Simulation summary

compound & space group & case & method & remark & result \\
\hline
gas-phase ion-pair formation e⁻ + GeCl4(py) → GeCl3(py)⁺ + Cl⁻ + e⁻ & - & py: pyridine & B2GP-PLYP-D3(BJ)//ωB97X-D3(BJ) & not checked against measurements & 0 K thermochemical threshold energy 5.51 eV \\
ScAl7N8 & Cm & Mo on Al's site, an ordered alloy, on the 2a site with 4 N neighbours at a mean 1.91 Å, with the pure elements as reservoirs & HSE & a hybrid suits this metal reservoir poorly; not checked against measurements & formation energy ΔE$_{f}$ with the Fermi level at the center of the bandgap 3.89 eV; favored charge state for the Fermi level at the gap center 1 e; charge-state +3 formation energy (E$_{F}$ at the VB maximum) -1.76 eV; charge-state +2 formation energy (E$_{F}$ at the VB maximum) -0.66 eV; charge-state +1 formation energy (E$_{F}$ at the VB maximum) 1.21 eV; charge-state 0 formation energy (E$_{F}$ at the VB maximum) 4.70 eV \\